Calculated properties

MgO (space group Fm-3m), vanadium (V, which isn't a vacancy) on Mg's site, charge +2, spin 1/2, about D4h symmetry, nucleus: V with 6 O at 1.90 to 1.99 Å, part of the defect and with the most spin by DFT-HSE06 (remark: transition-metal guests' couplings missed their lab check; the orbital term is left out, and may be large) -> A(⁵¹V) principal value (smallest in magnitude) -12.5 MHz, A(⁵¹V) principal value (second largest in magnitude) -12.5 MHz, largest-magnitude principal value of the ⁵¹V hyperfine tensor -346 MHz, ⁵¹V isotropic HFCC (core polarisation only) -246 MHz
tetragonal STO, vanadium substituting for Ti, charge 0, spin 1/2, about C1 symmetry, nucleus: V with 6 O at 1.75 to 2.02 Å, part of the defect and with the most spin by DFT-HSE06 (remark: transition-metal guests' couplings missed their lab check; some of the distortion may be the host's own; the orbital term is left out, and may be large) -> A(⁵¹V) principal value (smallest in magnitude) -16.9 MHz, A(⁵¹V) principal value (second largest in magnitude) -19.3 MHz, largest-magnitude principal value of the ⁵¹V hyperfine tensor -342 MHz, ⁵¹V isotropic HFCC (core polarisation only) -240 MHz